Calculated properties

Formula  Space group  System  Theory  Remark  Result
the aqueous equilibrium [Cu(H2O)4]⁺ + NO3⁻ ⇌ [Cu(NO3)(H2O)3] + H2O  -  ligand, in any protonation state: nitrate  ωB97M-V/SMD//B3LYP-D4 with 12 explicit outer waters plus a DLPNO-CCSD(T) correction found without them  the same calculation in ωB97M-V/SMD missed its lab check; the method's mean absolute error on like measurements is 2.3 log units  common logarithm of the equilibrium binding constant at 25 °C 0.5
HfO2 in non-crystalline form  -  reaction Hf-O + CH3OH → Hf-OCH3 + H-O of one molecule with one Hf-O bond, at one 2.4 Å bond picked for a low transition state, with the attacked Hf bonded to 6 O, and the leaving O to 4 Hf at angles of 88°, 122° and 132° to the bond  PBE0-D3(BJ) on r2SCAN+rVV10 geometries  a learned potential made the glass  calculated band gap Eg at Γ of the pristine host (no molecule present) 6.44 eV; calculated cell bandgap at the Γ point with the molecule adjacent, prior to reaction 6.41 eV
TaN (tantalum nitride)  P-6m2  bound H–vacancy pair, with the vacancy on the N site,, H next to 6 Ta and 2 N  r²SCAN  -  H LVM energy (lowest of 3 modes, fixed host) 50 meV; H vibrational energy ħω (middle of three modes, frozen host lattice) 50 meV; highest vibrational mode energy ħω of H (host atoms fixed) 110 meV
β-Si3N4(0001) terminated with 6.0 NH2 and 6.0 NH groups per nm²  -  reaction N-H* + Ru(EtCp)2 → N-Ru(EtCp)* + EtCpH (first ligand exchange), 1.50 nm² cell  transition-state theory on ωB97M-V//r2SCAN+rVV10  r2SCAN+rVV10 missed its lab check on barriers  base-10 logarithm of the rate constant (s⁻¹) at 100 °C, with the adsorbed state as the initial state -31.5; base-10 logarithm of the rate constant (s⁻¹) at 200 °C, with the adsorbed state as the initial state -22.2; base-10 logarithm of the rate constant (s⁻¹) at 300 °C, with the adsorbed state as the initial state -16.1; base-10 logarithm of the rate constant (s⁻¹) at 400 °C, with the adsorbed state as the initial state -11.9
silicon (100)-(2×1) with a single hydrogen on each dimer atom  -  etch step (*Si)SiI3 + I(g) → *Si• + SiI4(g) (I• breaking the last Si-Si back bond; once the site has reacted with 2 HI), 1.18 nm² cell  rev-vdW-DF2//r2SCAN+rVV10  not checked against measurements; its electronic state is in doubt; other bonds change too; without the halogen atom's spin-orbit coupling  energy of reaction from the isolated reactants to the adsorbed products, without desorption -1.41 eV
near-interface trivalent silicon (two Si back bonds, one O back bond), HfO2/SiO2 bilayer on Si(001)  -  0.6 Å into the Si from interface 1, the upper (001) face of Si against SiO2, total charge 0, reaction: Si-H + H′2 → Si-H′ + HH′  HISS  one path at one site in one model; the same calculation in HSE06 missed its lab check  IS energy vs. isolated neutral passivated site + H2(g) 0.54 eV; relative energy of the final state (zero = neutral passivated site alone + H2 gas) 0.12 eV
initially bare Ru(0001), after adsorbing 11.9 S per nm²  -  reaction 1/2 S2(g) → S(surface), 0.76 nm² cell  rev-vdW-DF2//r2SCAN+rVV10  r2SCAN+rVV10 missed its lab check; a rebuilt layer, which a real surface needn't reach  average ΔE of reaction over the coverage range from zero to the present coverage -2.32 eV; mean reaction energy between 7.9 nm⁻² and this coverage -0.94 eV
gas-phase dissociative electron attachment e⁻ + MeNO2 → CH2NO2 + H⁻  -  parent molecule: nitromethane  CCSD(T)//ωB97X-D3(BJ)  not checked against measurements  thermochemical onset at 0 K 3.58 eV
MoO(OH)* → MoO2* + H* on Mo(110)  -  -  r2SCAN+rVV10//rev-vdW-DF2  this method puts whole depositions too far uphill  reaction energy with each species adsorbed separately -1.06 eV
gas-phase reaction Mo(iPr)F5 → MoF5 + iPr  -  -  PBE0-D3(BJ)  -  ΔH_diss(298 K) of the bond 100.3 kJ mol⁻¹; ΔS(298 K, 1 bar) for the reaction 206 J/(mol K)
the Σ13 (510)[001] symmetric tilt grain boundary in θ-CuAl2  -  -  GGA-PBEsol  not checked against measurements; a lower structure may exist  interfacial work of separation 2.43 J/m^2
Et2S adsorbed on α-cristobalite SiO2(101) with 4.9 single silanols per nm²  -  coverage 0.61 per nm², intact  r2SCAN+rVV10  -  Q_Bader(adsorbate), net 0.08 e; adsorption-induced change in vacuum level, ΔE_vac -0.07 eV
the reaction TiCl4* + AlI2* → AlClI2* + TiCl3* on Al-terminated γ-TiAl(110)  -  -  optB88-vdW//rev-vdW-DF2  this method puts whole depositions too far uphill  reaction energy with each species adsorbed separately 0.38 eV
a-In–Ga–Zn–O with cation ratio In:Ga:Zn = 1:1:4  -  O atom (bonded to 1 In, 1 Ga and 1 Zn; 1.95 Å from the defect) at interstitial H (charge -1; as a hydroxyl; nearest metals Zn at 2.4 Å, Zn at 2.5 Å, Ga at 2.5 Å, Ga at 2.8 Å and In at 3.2 Å)  r²SCAN  such values missed their lab check; a learned potential made the glass; it may ionize in a larger cell; metals trap two of the electrons, and in HSE06 such forms are almost never as stable as charge +1; includes a lasting rearrangement of the glass  C_Q (e²qQ/h) of ¹⁷O 5.10 MHz; quadrupolar asymmetry parameter ηQ 0.51
gas-phase reaction Al(CH3)3 + Si(OH)2(OSiH3)2 → Al(OSi(OH)(OSiH3)2)(CH3)2 + CH4  -  second reactant: a molecular model of a geminal silanol; surface modeled: silica  ωB97X-D3(BJ)  -  first reactant's reacting Al–C bond length 1.96 Å; Al-C Mayer BO (reacting bond, reactant 1) 1.05; Hirshfeld charge of Al in the first reactant 0.59 e; length of the reacting H–O bond in the second reactant 0.96 Å; H-O Mayer BO (reacting bond, reactant 2) 0.93
Al  Fm-3m  As on Al's site  PBEsol + defect scattering theory  -  dilute-limit defect resistivity per at.% 1.77 μΩ cm per at.%
an isolated pair of neutral Mg and Zn atoms  -  lowest electronic state found, spin-unrestricted  scalar-relativistic ωB97M-V  unlike r2SCAN's  net unpaired electron count at an internuclear distance of 1.6 Å 0.00
the gas-phase reaction In(OEt) → In(OH) + C2H4  -  -  transition-state theory on ωB97M-V//PBE0-D3(BJ)  not checked against measurements  log10(k∞/s⁻¹) at 200 °C -14.9; log10(k∞/s⁻¹) at 300 °C -9.9; log10(k∞/s⁻¹) at 400 °C -6.4
wurtzite AlN with a pair of Sc atoms on Al sites at the 180° domain wall on (21-30)  -  an IDB* with a kink every 2½ cells, whose step moves those kinks, charge 0, defect at (0.333, 0.667, 0) and (-0.667, 0.667, 0) of the non-polar parent's cell, one defect per 82 Å² of wall  r2SCAN on r2SCAN+rVV10 geometries  not checked against measurements  ΔE_barrier for the DW to pass the defect, overall, easier direction 1.127 eV; overall migration barrier of the domain wall past the defect in the harder direction 1.166 eV; barrier to domain-wall motion in the defect-free reference, same wall area 1.027 eV
the gas-phase reaction Ni(dmamp)2 + H2O → Ni(OH)(dmamp) + Hdmamp  -  dmamp: 1-dimethylamino-2-methyl-2-propoxo  PBE0-D3(BJ)  not checked against measurements; a ground state's spin is unsure  ΔH_rxn at 298 K 75.7 kJ mol⁻¹; ΔS(298 K, 1 bar) for the reaction 94 J/(mol K)
dicobalt hexacarbonyl tert-butylacetylene adsorbed on bare W(110)  -  coverage 0.67 per nm², intact  rev-vdW-DF2  partly dissociated, with a bond stretched by over 18%  shortest bond length between an C atom of the adsorbate and an W atom of the surface 2.10 Å
wurtzite Al0.67Sc0.33N with La on 16.7% of the cation sites  -  (0001) film at +2% biaxial strain, one quasi-random Al24Sc16La8N48 cell, single domain  r²SCAN  the same calculation in r2SCAN+rVV10 missed its lab check  d33,f along the film normal 13.24 pm/V
InGaZnO4 quenched into the amorphous state at 270 K ps⁻¹  -  O atom (neighbours Zn at 2.07 Å (which has 4 O), In at 2.12 Å (6 O), In at 2.15 Å (6 O), In at 2.17 Å (5 O)), defect-free, quenched sample 5  r2SCAN ΔSCF  not checked against measurements; a learned potential made the glass  O 1s core-level binding energy shift relative to the O average in the defect-free film 0.02 eV
initially bare Cu(110), after adsorbing 1.4 O per nm²  -  0.72 nm² cell  RPBE//r2SCAN+rVV10  r2SCAN+rVV10 missed its lab check on level shifts  work function 4.50 eV; work-function difference, modified minus unmodified surface 0.20 eV